DFT-HSE06 gives a (110) film of Pt4Pd5Zn4 intermetallic (about 14 Å thick (on the ordered crystal's own axes), with Ni for the outermost Pt) a density of states within about 0.2 eV of the Fermi level of 0.325 states/eV per atom and a spin polarisation near the Fermi level of -11.35 %.
HSE12 predicts that a (101)-oriented surface of zirconium copper arsenide Zr4CuAs (P4/mcc) (6.2 Å film) has a density of states within about 0.2 eV of the Fermi level of 0.635 states/eV per atom.
DFT-PBEsol predicts that the zirconium tantalum tungsten carbide ZrTa2WC4 (R3m) has a density of states within about 0.2 eV of the Fermi level of 0.312 states/eV per atom, a shear modulus (Hill average) of 215.2 GPa, a Young's modulus (Hill average) of 529.4 GPa, an elastic constant C11 of 597.0 GPa, an elastic constant C12 of 171.7 GPa and an elastic constant C13 of 210.4 GPa.
MS1 predicts that Ta4Rh (I4/m) has a density of states within about 0.2 eV of the Fermi level of 0.645 states/eV per atom.